formula & symmetry & functional & volume [Å³ per atom] \\
\hline
KNa$_2$Sb & Fm$\bar{3}$m & rSCAN & 28.8 \\